Computed values

amorphous SiO$_{2}$ with 4.1 OH/nm², butyltrihydroxysilane adsorbed, in-plane cell area 1.45 nm², pressure of the gas 10 Pa
functional: transition-state theory on r2SCAN+rVV10
remark: not checked against measurements; one patch of a glass that a learned potential made; the slab has a lower form
log10 of the equilibrium fractional coverage by the intact molecule at 250 °C, ignoring reactions: -3.6

a-Si$_{3}$N$_{4}$ with 4.3 NH$_{2}$/nm² and 4.3 NH/nm², TiCl4 adsorbed on a full inhibitor layer of acetylacetone (enol) (bound by Hacac + NH2* → C5H7O2* + NH3; 3.4 per nm²), less one molecule per cell,, in-plane cell area 1.16 nm², pressure of the gas 10 Pa
functional: transition-state theory on r2SCAN+rVV10
remark: not checked against measurements; one patch of a glass that a learned potential made; the slab has a lower form; with estimated vibrations
log10 of the equilibrium fractional coverage by the intact molecule at 250 °C, ignoring reactions: -3.5

bare Ru(0001), H2 adsorbed on a full inhibitor layer of aniline (bound by aniline → C6H6N* + ½ H2; 1.9 per nm²), 1.57 nm² cell, gas at 10 Pa
functional: transition-state theory on r2SCAN+rVV10
remark: this method missed its lab check on layers' densities and losses
log10 of the equilibrium fractional coverage by the intact molecule at 250 °C, ignoring reactions: -5.2

bare Mo(110) surface, trimethylindium adsorbed on a full inhibitor layer of aniline (bound by aniline → C6H6N* + ½ H2; 2.6 per nm²), less one molecule per cell,, in-plane cell area 1.54 nm², pressure of the gas 10 Pa
functional: transition-state theory on rev-vdW-DF2//r2SCAN+rVV10
remark: not checked against measurements; with estimated vibrations
log10 of the equilibrium fractional coverage by the intact molecule at 250 °C, ignoring reactions: 0.0

amorphous TiO$_{2}$ with 4.1 OH/nm², butanethiol adsorbed, in-plane cell area 1.46 nm², pressure of the gas 10 Pa
functional: transition-state theory on rev-vdW-DF2//r2SCAN+rVV10
remark: not checked against measurements; one patch of a glass that a learned potential made
log10 of the equilibrium fractional coverage by the intact molecule at 250 °C, ignoring reactions: -4.9

bare Cu(111), tetrakis(dimethylamido)hafnium adsorbed on a full inhibitor layer of 2,2,6,6-tetramethyl-3,5-heptanedione (enol) (bound by Hthd → C11H19O2* + ½ H2; 1.3 per nm²), 1.48 nm² cell, gas at 10 Pa
functional: transition-state theory on r2SCAN+rVV10
remark: not checked against measurements; the inhibitors move aside, over an unknown barrier; with estimated vibrations
log10 of the equilibrium fractional coverage by the intact molecule at 250 °C, ignoring reactions: -6.3

amorphous HfO$_{2}$ with 6.7 OH/nm², tetrakis(dimethylamido)hafnium adsorbed on a full inhibitor layer of hexanethiol (bound by HexSH + OH* → C6H13S* + H2O; 4.2 per nm²), less one molecule per cell,, in-plane cell area 1.19 nm², pressure of the gas 10 Pa
functional: transition-state theory on r2SCAN+rVV10
remark: not checked against measurements; one patch of a glass that a learned potential made; the reference layer relaxed to a lower form; with estimated vibrations
log10 of the equilibrium fractional coverage by the intact molecule at 250 °C, ignoring reactions: -8.6

clean (100) surface of TiN, MoCl5 adsorbed on a full inhibitor layer of methanethiol (bound by MeSH → CH3S* + ½ H2; 6.2 per nm²), less one molecule per cell,, in-plane cell area 1.78 nm², pressure of the gas 10 Pa
functional: transition-state theory on r2SCAN+rVV10
remark: not checked against measurements; it binds more strongly between the inhibitors; its electronic state is in doubt; the adsorbed precursor is ionized, so this holds only at about one per cell; with estimated vibrations
log10 of the equilibrium fractional coverage by the intact molecule at 400 °C, ignoring reactions: -2.5

bare W(110) surface, MoCl5 adsorbed on a full inhibitor layer of iodoethane (bound by EtI → C2H4* + I* + ½ H2; 2.7 per nm²), less one molecule per cell,, in-plane cell area 1.48 nm², pressure of the gas 10 Pa
functional: transition-state theory on rev-vdW-DF2//r2SCAN+rVV10
remark: not checked against measurements; the inhibitors move aside, over an unknown barrier; the reference layer relaxed to a lower form; with estimated vibrations
log10 of the equilibrium fractional coverage by the intact molecule at 400 °C, ignoring reactions: 0.0

amorphous Al$_{2}$O$_{3}$ with 7.2 OH/nm², MoO2Cl2 adsorbed on a full inhibitor layer of methanesulfonic acid (bound by MeSO3H + OH* → CH3SO3* + H2O; 3.6 per nm²), less one molecule per cell,, in-plane cell area 1.11 nm², pressure of the gas 10 Pa
functional: transition-state theory on HSE06-D3(BJ)//r2SCAN+rVV10
remark: not checked against measurements; one patch of a glass that a learned potential made; the slab has a lower form; with estimated vibrations
log10 of the equilibrium fractional coverage by the intact molecule at 400 °C, ignoring reactions: -3.4

hydroxylated monoclinic ZrO$_{2}$($\bar{1}$11) with 4.5 bridging OH nm⁻², bis(ethylcyclopentadienyl)ruthenium adsorbed on a full inhibitor layer of acetylacetone (enol) (bound by Hacac + OH* → C5H7O2* + H2O; 3.0 per nm²), in-plane cell area 1.33 nm², pressure of the gas 10 Pa
functional: transition-state theory on rev-vdW-DF2//r2SCAN+rVV10
remark: not checked against measurements; with estimated vibrations
log10 of the equilibrium fractional coverage by the intact molecule at 250 °C, ignoring reactions: -9.3